Calculated properties

compound & system & theory & remark & mean length of the bonds involved in the stretch [Å] & axial component of the bond's Cartesian interatomic force constant [eV/Å²] \\
\hline
amorphous SiO$_2$ with a surface OH density of 4.1 nm⁻² & band of the Si-O stretch of OH bonded to Hf and Si (one mode per cell) at the reacting site before the step (O)2HfCl2* + H2O → (O)2HfCl(OH)* + HCl (earlier: HfCl4 binds at O-H and loses Cl as HCl, then the grafted group loses Cl as HCl to another O-H), simulation cell of 1.5 nm² & r2SCAN+rVV10 & one small patch, and a learned potential made the glass & 1.682 & 17.6 \\